Ag in Fm$\bar{3}$m, under (110)[1$\bar{1}$0] shear, all other stress components relaxed
functional: r²SCAN
bond length d of the most stretched Ag–Ag pair at a shear strain of 14%: 3.038 Å
bond length d of the most stretched Ag–Ag pair at a shear strain of 17.5%: 3.078 Å
bond length d of the most stretched Ag–Ag pair at a shear strain of 21%: 3.120 Å